DFT results

Q: What does GGA-PBEsol give for Ba2SrPbO5 (barium strontium lead oxide) (P-42m) (remark: doubtful: the cell and its end members may not have kept one structure)?
A: The energy of mixing from Ba3PbO5 and Sr3PbO5 in the P-43m structure is 1.881 meV/atom.